interstitial F solute at the asymmetric 52.2° Σ75 (3 -4 0)/(2 -11 10) boundary in fcc Cu (site at rank 9 of 62 in descending stability according to a machine-learned interatomic potential, solute atoms per area 1.04 nm⁻²) was studied in r2SCAN + Landauer transport (remark: this method missed its lab check on pure metals' clean boundaries), where its ΔRA relative to the clean boundary equals 0.091 fΩ m², its resistance-area product equals 0.286 fΩ m², its 1 − T̄ (T̄ = mean electron transmission probability) equals 25.1 % and its specific Landauer conductance (per unit area) equals 0.8752 ×10¹⁵ S/m². Within LAK + Landauer transport, F solute at the Ir Σ5(210)[001] STGB (fcc) (taking the place of iridium atoms, 6.05 solute atoms per square nanometre) (remark: the same calculation in r2SCAN missed its lab check on pure metals' clean boundaries; the solute changed the boundary's structure) is found to have a ΔRA relative to the clean boundary of 0.361 fΩ m², a resistance-area product of 0.849 fΩ m², a 1 − T̄ (T̄ = mean electron transmission probability) of 63.2 % and a specific Landauer conductance (per unit area) of 0.7444 ×10¹⁵ S/m².